DFT results

At the optB88-vdW level, Ti6PdAu (space group Pm-3) shows a density of states within about 0.4 eV of the Fermi level of 1.250 states/eV per atom. According to DFT-r2SCAN, a neutral missing La atom in LaRh2P2 (space group P3221) (30 atoms/cell) has a density of states within about 0.4 eV of the Fermi level of 0.463 states/eV per atom. According to DFT-PBEsol, a neutral missing Pd atom (10-fold site) in TiPd5Sb (space group P4/mmm) (28 atoms/cell) has a density of states within about 0.4 eV of the Fermi level of 0.598 states/eV per atom. According to DFT-PBEsol, BaSrRhGe (space group R3m) has a density of states within about 0.4 eV of the Fermi level of 0.918 states/eV per atom. At the DFT-PBEsol level, a neutral missing Sc atom (site 1 of 2) in Sc6O5 (space group C2/m) (33 atoms/cell) shows a density of states within about 0.4 eV of the Fermi level of 0.431 states/eV per atom. At the r2SCAN+D3(BJ) level, Sb substituting for Te (site 5 of 5) in Hf3STe5 (space group P3m1) (1 in 20) shows a density of states within about 0.4 eV of the Fermi level of 0.206 states/eV per atom. At the r2SCAN+SOC level, a neutral missing Ga atom (site 1 of 2) in MgPt12Ga3 (space group P4/mmm) (32 atoms/cell) shows a density of states within about 0.4 eV of the Fermi level of 0.687 states/eV per atom. At the r2SCAN+D3(BJ)-ATM+SOC level, a neutral missing Hf atom in Ba3ScHf2O9 (space group P-3m1) (30 atoms/cell) shows a density of states within about 0.4 eV of the Fermi level of 0.944 states/eV per atom. At the r2SCAN+SOC level, a neutral B interstitial in Au5InGe (space group P4/mmm) (28 atoms/cell) shows a density of states within about 0.4 eV of the Fermi level of 0.310 states/eV per atom. At the rMS-RPBEl level, the neutral Sr self-interstitial in Sr2Pd4SnSb3 (space group P-4m2) (30 atoms/cell) shows a density of states within about 0.4 eV of the Fermi level of 0.439 states/eV per atom. At the DFT-r2SCAN level, a neutral Pd-on-Sc antisite defect in LaScPd2 (space group P4/mmm) (32 atoms/cell) shows a density of states within about 0.4 eV of the Fermi level of 0.734 states/eV per atom. According to r2SCAN+rVV10, Pt2NiZn (space group P4/mmm) has a density of states within about 0.4 eV of the Fermi level of 0.878 states/eV per atom. At the DFT-r2SCAN level, B5N4As (space group Imm2) shows a density of states within about 0.4 eV of the Fermi level of 0.016 states/eV per atom. At the PBEsol+SOC level, Sn on the Al site in Pu3Al (space group P4mm) (1/8 substitution) shows a density of states within about 0.4 eV of the Fermi level of 2.380 states/eV per atom, a net spin moment of the cell of 0.294 μB, a largest spin moment on one atom of 3.482 μB and a largest orbital moment on one atom, in size of 1.565 μB. At the DFT-PBEsol level, a neutral missing Mn atom (site 2 of 2) in Mn2Fe9Co5 (space group P4/mmm) (32 atoms/cell) shows a density of states within about 0.4 eV of the Fermi level of 0.912 states/eV per atom, a spin polarisation near the Fermi level of -4.83 %, a net spin moment of the cell of 65.84 μB and a largest spin moment on one atom of 2.654 μB. According to r2SCAN+rVV10, B on the C site (site 2 of 2) in Ti4AgC3 (space group P63/mmc) (16.7% B-doped) has a density of states within about 0.4 eV of the Fermi level of 0.502 states/eV per atom. At the optB88-vdW level, a neutral Ge vacancy in YMn2Ge2 (space group I4/mmm) (25-atom cell) shows a density of states within about 0.4 eV of the Fermi level of 0.906 states/eV per atom, a spin polarisation near the Fermi level of -22.41 %, a net spin moment of the cell of 26.26 μB and a largest spin moment on one atom of 2.920 μB. According to DFT-HSE06, In on the Ge site in Sc2CoAl4Ge2 (space group I4/mmm) (1/8 substitution) has a density of states within about 0.4 eV of the Fermi level of 0.236 states/eV per atom. At the DFT-HSE06 level, a neutral O vacancy (site 2 of 2) in CuCrO4 (space group C2/c) (36-atom cell) shows a density of states within about 0.4 eV of the Fermi level of 0.023 states/eV per atom, a spin polarisation near the Fermi level of -100 %, a net spin moment of the cell of 4 μB and a largest spin moment on one atom of 0.753 μB. At the DFT-r2SCAN level, a neutral missing Ni atom in Ca3Cu2Ni2As4 (space group P-3m1) (33 atoms/cell) shows a density of states within about 0.4 eV of the Fermi level of 0.389 states/eV per atom. At the MS-B86bl level, Zn on the Al site in Nb2Al (space group I4/mcm) (1/16 substitution) shows a density of states within about 0.4 eV of the Fermi level of 0.696 states/eV per atom. At the HSEsol level, Ti2In5 (space group P4/mbm) shows a density of states within about 0.4 eV of the Fermi level of 0.498 states/eV per atom. At the DFT-HSE06 level, Zr6PdSn2 (space group P31m) shows a density of states within about 0.4 eV of the Fermi level of 0.685 states/eV per atom. According to DFT-r2SCAN, a neutral Mg vacancy in MgLaCu2Si2 (space group C2/m) (24-atom cell) has a density of states within about 0.4 eV of the Fermi level of 0.429 states/eV per atom.